First-principles data

r²SCAN + T-matrix and Boltzmann transport predicts that a substitutional In impurity at the Si site (In_Si) in 3C-SiC (space group F-43m, #216) (net charge -1 per defect, number density 1 x 10^20/cm^3, scattering by free charge carriers excluded) (remark: this method missed its lab check on dopants that give free carriers; the defect's scattering is probably a little low; may not be converged in the phonon mesh) has a lattice thermal conductivity at 200 K of 277 W/(m K), a lattice thermal conductivity at 400 K of 170 W/(m K) and a lattice thermal conductivity at 600 K of 123 W/(m K).